{"compound": "CaMg3La2", "space_group": "P4/mmm", "method": "r2SCAN", "resistivity at 300 K [μΩ cm]": 60}
{"compound": "CaAg5In", "space_group": "I-4m2, no. 119", "method": "PBEsol", "resistivity at 300 K [μΩ cm]": 14}